DFT results

formula & symmetry & case & method & result \\
\hline
AgCsS$_{3}$ & C2/c & -1% isotropic strain within the (001) plane & HSE & theoretical smallest direct gap 2.743 eV; hole mass (harmonic mean over directions) 2.777 m_e; energy relative to the unstrained cell 0.568 meV/atom; mean in-plane stress, positive in tension -0.155 GPa \\
TiSHCl & R3m & on the lattice of ZrSHCl & HSE06+D3(BJ) & theoretical smallest direct gap 1.883 eV \\
Mg2Cd3ZnO6 & P2/m & - & PBE0@PBE & theoretical smallest direct gap 2.798 eV \\
Ag$_{2}$O$_{3}$ & Fdd2 & +1% isotropic strain within the (100) plane & evGW@r2SCAN & theoretical smallest direct gap 1.633 eV \\